Calculations on SnPt$_{3}$S$_{2}$Se$_{6}$ (No. 156) with GFN1-xTB (tight binding) yield a density of states N(E) averaged over approximately E$_{F}$ ± 0.4 eV of 0.433 states/eV per atom.